DFT results

TiGa₃ (112)/HfS₃ (001)
functional: r2SCAN+rVV10
remark: this method failed a lab check: work of separation
work per unit area to separate the interface into two free surfaces: 0.84 J m⁻²